First-principles data

amorphous SiO$_{2}$ with 4.1 OH per 100 Å² of surface, tricarbonyl(1,3-cyclohexadiene)ruthenium adsorbed on a full inhibitor layer of (dimethylamino)trimethylsilane (bound by SiMe3(NMe2) + H* → SiC3H9* + C2H7N; 2.8 per nm²), surface cell area 1.45 nm², p = 10 Pa
functional: transition-state theory on ωB97M-V//r²SCAN+rVV10
remark: not checked against measurements; one patch of a glass that a learned potential made; the slab has a lower form; with estimated vibrations
log10 of the equilibrium fractional coverage of the molecular (non-dissociated) precursor state at 250 °C, ignoring its reactions: -8.8

amorphous In-Zn-O with In:Zn = 1:1, In atom (bonded to 6 O at 2.12 to 2.28 Å), undefected host, quenched structure no. 1
functional: LAK on r²SCAN geometries
remark: such values missed their lab check, which had only other elements; a learned potential made the glass
¹¹⁵In quadrupolar coupling constant C_Q: -91 MHz

Ti(NH)I4 adsorbed on N/Ti-terminated TiN(100)
functional: optB88-vdW//rev-vdW-DF2
remark: the same calculation in rev-vdW-DF2 missed its lab check
formation energy relative to Ti(s), HI(g), NH$_{3}$(g) and H$_{2}$(g): -8.63 eV

amorphous Ga-Zn oxide (Ga:Zn = 1:2), O atom (neighbours Zn at 1.94 Å (which has 4 O), Zn at 1.99 Å (4 O), Zn at 2.00 Å (4 O), Zn at 2.00 Å (4 O)), defect-free, quenched sample 2
functional: r²SCAN ΔSCF
remark: not checked against measurements; a learned potential made the glass
E$_{B}$(O 1s) − ⟨E$_{B}$(O 1s, defect-free film)⟩: -0.01 eV

TiN(001)/HfO$_{2}$(010)/TiN(001) heterostructure with HfO$_{2}$ in the monoclinic phase, F on O's site (4.4 Å into the monoclinic HfO2(010) from the electrode's outer plane; nearest its centre are F at 0.0 Å, Hf at 2.2 Å and Hf at 2.2 Å) in a stack
functional: PBEsol on r²SCAN geometries
remark: atoms' shifts narrowly missed their lab check; one small model of the interface; the stack has a lower, rebuilt form; includes a wider rearrangement of the stack
initial-state ΔBE(Hf 4f) due to the defect (single atom, lower ΔBE of 2 site types 2.2 Å from defect center): 0.00 eV
defect-induced initial-state Hf 4f binding-energy shift for one atom 2.2 Å from the defect center (higher-valued of 2 site types at that distance): 0.49 eV
defect-induced O 1s core-level binding-energy shift without final-state effects, for an individual atom 2.4 Å from the defect centre: -0.02 eV
initial-state ΔBE(O 1s) due to the defect (single atom, lower ΔBE of 2 site types 2.8 Å from defect center): -0.69 eV
defect-induced initial-state O 1s binding-energy shift for one atom 2.8 Å from the defect center (higher-valued of 2 site types at that distance): -0.28 eV
defect-induced O 1s core-level binding-energy shift without final-state effects, for an individual atom 2.9 Å from the defect centre: 0.19 eV

the reaction SiClI2* → SiClI* + I* on Si-terminated TiSi(210) (axes b < c < a)
functional: harmonic transition-state theory on RPBE//rev-vdW-DF2
remark: no saddle, as the path falls straight to the products
log₁₀ of the forward rate constant k$_{f}$ (s⁻¹) at 200 °C: 11.9
log₁₀ of the forward rate constant k$_{f}$ (s⁻¹) at 300 °C: 12.1
log₁₀ of the forward rate constant k$_{f}$ (s⁻¹) at 400 °C: 12.2
log10 of the site-normalized backward rate constant in s⁻¹ at unit coverages, 300 °C: 12.2

the reaction Al(CH3)2Cl* → Al(CH3)Cl* + CH3* on Mo(111)
functional: optB88-vdW//rev-vdW-DF2
remark: this method puts whole depositions too far uphill
reaction energy for separately adsorbed reactants and products: 0.09 eV

dissociative ionization of gas-phase ZnBrI by electron impact to give ZnBr⁺ + I + 2e⁻
functional: r²SCAN-D4//ωB97X-D3(BJ)
remark: not checked against measurements
reaction threshold energy from thermochemistry at 0 K: 12.09 eV

N–Sn pair (neutral atoms, isolated), lowest-energy state found, with respect to the isolated atoms
functional: scalar-relativistic Hartree-Fock
remark: not checked against measurements
interaction energy at a separation of 0.15 Å: 11438.0 eV
interaction energy at a separation of 0.2 Å: 6662.7 eV
interaction energy at a separation of 0.25 Å: 4137.8 eV
interaction energy at a separation of 0.3 Å: 2712.8 eV
interaction energy at a separation of 0.35 Å: 1874.7 eV
interaction energy at a separation of 0.4 Å: 1352.1 eV

the gas-phase reaction WF6 + SiH(OSiH3)3 → WHF5 + SiF(OSiH3)3, second reactant: a molecular model of a hydride; surface modeled: silica
functional: r²SCAN-D4//ωB97X-D3(BJ)
remark: not checked against measurements
ΔH‡ (298 K, singlet path, vs. separated reactants): 83.8 kJ mol⁻¹

tetragonal ZrO$_{2}$, Gd at the Zr position, Δμ$_{i}$ = 0 for all elements, relative to the elemental phases
functional: rev-vdW-DF2 with HSE06 band edges
remark: the guest's 4f shell is frozen; not checked against measurements
formation energy (E$_{F}$ = E$_{g}$/2): 0.86 eV
equilibrium charge state for a mid-gap Fermi level: -1 e

a shorted capacitor of polar (Pca21) Hf0.5Zr0.5O2 (001) between Zr-ended ZrN(111) electrodes, 8 cation planes thick, ordered alloy, rock-salt ZrN strained to fit the film, abrupt single-domain model, polarization counted from cubic fluorite
functional: RPBE on r²SCAN+rVV10 geometries
remark: the same calculation in HSE06 missed its lab check; the electrode is strained by up to 6.7%; a band edge is near the Fermi level in r2SCAN+rVV10, so carriers may spill into the film
electron SBH at the interface on the tail side of the polarization vector: 0.76 eV
electron barrier Φ$_{e}$ at the interface with positive bound polarization charge: 0.15 eV
hole Schottky barrier height with polarization pointing away from the interface: 3.37 eV
p-type Schottky barrier with polarisation pointing towards the interface: 3.98 eV

bare Cu(111), reaction Hthd → C11H19O2* + H* (by C-H scission; Hthd = 2,2,6,6-tetramethyl-3,5-heptanedione (enol)), 1.48 nm² cell, gas at 10 Pa
functional: transition-state theory on r²SCAN+rVV10
remark: this method missed its lab check on sticking probabilities; with estimated vibrations
log10 of the prefactor of the reaction from the adsorbed state in s⁻¹ at 250 °C: 13.2
log10[k(250 °C)/s⁻¹] for the adsorbed precursor state reacting: 1.6

amorphous In-Ga-O with In:Ga = 2:1, O atom (neighbours Ga at 1.91 Å (which has 4 O), Ga at 1.97 Å (5 O), In at 2.23 Å (5 O), In at 2.26 Å (5 O); 2.9 Å from the defect) at an O vacancy (charge +2; the missing O was bonded to 2 In and 1 Ga; nearest metals Ga at 1.8 Å, In at 2.5 Å, In at 2.6 Å, In at 2.9 Å and In at 3.4 Å)
functional: r²SCAN
remark: not checked against measurements; a learned potential made the glass; includes a lasting rearrangement of the glass; without the cell's charged background, about 0.2 eV higher per unit of positive charge; with the core hole its sign may differ
initial-state contribution to the O 1s binding energy shift from the average over O atoms in the defect-free film: 0.42 eV
initial-state O 1s core-level binding energy shift relative to the same atom in the defect-free structure: 0.36 eV

MoSi2 [I4/mmm], free-standing 1.78 nm thick (101) film, 18 atomic layers, both faces Si-terminated and cut 0.99 Å above the next Mo layer, 300 K, current along [010]
functional: RPBE on rescaled r²SCAN geometries
remark: not checked against measurements
ballistic Landauer conductance per width: 7.98 G₀/nm
ballistic conductance normalised to cross-sectional area: 0.345 ×10¹⁵ S/m²
bulk-normalized ballistic conductance per area: 3.09
(σ/τ)/(σ/τ)_bulk at equal constant τ: 2.10

H-terminated Si(111), reaction Si3H8(g) + H* → Si2H5* + SiH4(g) (exchange with a surface group; the molecule's Si atom gives one of its own H atoms to the leaving group, and takes the surface's) at a surface Si atom, calculated in a cell of 1.15 square nanometers
functional: r²SCAN+rVV10
length of the new Si-Si bond in the product: 2.35 Å
length of the newly formed Si–H bond in the product: 1.49 Å